DFT results

IrP3O9 (space group Cc) was studied in DFT-r2SCAN, where its splitting of the top two valence bands equals 0.05 eV. NaAlH3BP2O10 (space group C2/c) was studied in DFT-r2SCAN, where its splitting of the top two valence bands equals 0.00 eV. cerium hafnium oxide (CeHf7O16) (space group P1) was studied in DFT-r2SCAN, where its splitting of the top two valence bands equals 0.07 eV. Within r²SCAN+rVV10, C11H12N4 (space group P-1) is found to have a splitting of the top two valence bands of 0.15 eV.